1. amorphous Ta2O5 with 4.7 OH per nm², reaction [C6H6N]* + HfCl4 → Cl* + [C6H6N]HfCl3 at a full inhibitor layer of aniline (bound by aniline + OH* → C6H6N* + H2O; 3.9 per nm²), less one molecule per cell,, 1.27 nm² cell, gas at 10 Pa: transition-state theory on ωB97M-V//r2SCAN+rVV10 (remark: not checked against measurements; in the adsorbed product the ligand only bridges to the surface; no saddle was found; one patch of a glass that a learned potential made; the product can fall back, so it assumes a further step that takes 1 s; the products lie above the transition state; the slab has a lower form; with estimated vibrations) log10(net TOF / s⁻¹) at 150 °C, without competing reactions -2.7, log10(net TOF / s⁻¹) at 250 °C, without competing reactions -2.3, log10(net TOF / s⁻¹) at 350 °C, without competing reactions -1.1